Simulation summary

Compound	Case	Theory	Al-N distance in the transition state (breaking bond) [Å]	Magnitude of the transition state's imaginary frequency (rigid slab) [cm-1]	Net Bader charge on the adsorbate in the transition state [e]	Zero-point correction to the forward barrier [eV]
reaction Al(CH3CH(CH2)CH3)2(Me-amd)* → Al(CH3CH(CH2)CH3)2* + Me-amd* on Al/Cu-terminated θ-CuAl2(101)	Me-amd: N,N'-dimethylacetamidinate	rev-vdW-DF2	2.77	91	-0.46	-0.04